We ran DFT (PBEsol) on In4AlP3As2 (space group Imm2) and found that its ΔH$_f$ is -0.25 eV/atom.

When a (001) slab of MnCoPt$_2$Ni$_2$ (space group P2/m) (12.7 Å film) is calculated with DFT-LDA, the density of electronic states g(E) within roughly 0.2 eV on either side of the Fermi level is 1.212 states/eV per atom, the DOS spin polarization near E$_F$ is -11.27 % and the maximum atom-resolved spin moment is 3.408 Bohr magnetons.

We ran r2SCAN meta-GGA on a (11$\bar{2}$0) slab of LaCu$_2$InO$_4$ (space group P$\bar{3}$m1) (7.2 Å film) and found that its E$_{vac}$ − E$_{VBM}$ is 4.12 eV.

When neutral interstitial O in La$_2$Y$_2$Sn$_2$O (space group I4/mmm) (35-atom cell, from the pure elements) is calculated with DFT (PBEsol), the formation energy is -4.74 eV.

We ran HSE12 on a (11$\bar{2}$0) slab of SrZnBiH (space group P3m1) (6.7 Å film) and found that its calculated smallest direct gap is 2.052 eV.

We ran r2SCAN meta-GGA on Ni replacing Zr in m-zirconia (1 in 8) and found that its substitution energy E$_{sub}$ is 10.47 eV.

When N replacing O (site 1 of 2) in tavorite FeSO$_4$F (space group C2/c) (1 in 16) is calculated with PBEsol+DMFT (remark: not the ground state), the largest paramagnetic-state d-shell local moment at long times is 4.755 Bohr magnetons and the largest unscreened (instantaneous) d-shell local moment is 4.778 Bohr magnetons.

When SnPbO$_3$ (space group R$\bar{3}$) is calculated with rVV10 (remark: doubtful: it relaxed to a cell whose proportions differ from the given one's by over 8%), the bulk elastic modulus is 58 GPa.

We ran PET-OMAD-S (machine-learned potential) on a (110) slab of MgYScAl (space group F$\bar{4}$3m) (10.0 Å film) and found that its specific surface energy is 1.13 J m-2.

We ran r²SCAN+D3(BJ) on TaW$_3$S$_3$Se$_5$ (space group P1) and found that its a-axis length is 3.290 angstrom, its lattice parameter b is 5.697 angstrom and its cell length c is 13.11 angstrom.

We ran HSE06 hybrid DFT on a (110) slab of Ti$_2$NbCN$_2$ (space group I4mm) (4.3 Å film) and found that its density of electronic states g(E) within roughly 0.2 eV on either side of the Fermi level is 0.259 states/eV per atom.

When a neutral Se vacancy (site 4 of 6) in Mg3Cd5Se8 (space group Pm) (32-atom cell, from the pure elements) is calculated with PET-OMat-S (machine-learned potential), the formation energy is 3.07 eV.

We ran r2SCAN meta-GGA on LaPuBr6 (space group P-3) and found that its maximum atom-resolved spin moment is 5.027 Bohr magnetons.

When ZnCd3Ge2Pb2As8 (space group C2) is calculated with HSE06 hybrid DFT (remark: doubtful: it includes the strain energy of another functional's geometry), the energy of mixing ΔE$_{mix}$ (reference states: Zn$_2$GePbAs$_4$ and Cd$_2$GePbAs$_4$, both in space group I$\bar{4}$2m) is 3.564 meV per atom.

When CsRb3Ag2PAs (space group Pm) is calculated with MACE-MPA-0 (machine-learned potential), the ΔH$_f$ is -0.33 eV/atom.

We ran HISS on Cu substituting for Fe (4-fold site) in H3Fe2O3Cl (space group R-3m) (1 in 8) and found that its calculated E$_{gap}$ (HOMO-LUMO) is 2.359 eV, its net spin magnetic moment per cell is 29 Bohr magnetons and its maximum atom-resolved spin moment is 3.619 Bohr magnetons.

When a neutral Zn antisite on the Mg site (site 3 of 3) in Mg$_3$CdZn$_2$S$_6$ (space group Cm) (36-atom cell, from the pure elements) is calculated with r²SCAN+D3(BJ)-ATM, the formation energy is 1.37 eV.

We ran DFT-LDA on UNI (space group P4/nmm) and found that its magnetic moment is 0.67 μB/atom.

When a neutral Nb vacancy defect in Sr$_2$CaNbO$_6$ (space group P2$_1$/c) (40-atom cell) is calculated with r2SCAN meta-GGA, the density of electronic states g(E) within roughly 0.4 eV on either side of the Fermi level is 0.242 states/eV per atom.

When P replacing N (5-fold site) in Nb$_4$N$_5$ (space group I4/m) (1 in 20) is calculated with r²SCAN+D3(BJ), the substitution energy E$_{sub}$ is 3.09 eV.

We ran PBEsol+D3 on the (11-20) surface of CsAuF6 (space group R-3m) (16.1 Å film) and found that its E$_{vac}$ − E$_{CBM}$ is 6.71 eV.

When a (11$\bar{2}$0) slab of SrCuO$_6$I (space group P312) (10.3 Å film) is calculated with r2SCAN meta-GGA, the maximum atom-resolved spin moment is 0.818 Bohr magnetons.

We ran r²SCAN+D3(BJ) on CaCu$_{11}$Si (space group P$\bar{1}$) and found that its density of electronic states g(E) within roughly 0.4 eV on either side of the Fermi level is 0.302 states/eV per atom.

We ran DFT (PBEsol) on Hg2Zn3Se2S2Te (space group Pm) and found that its calculated bandgap is 0.00 eV.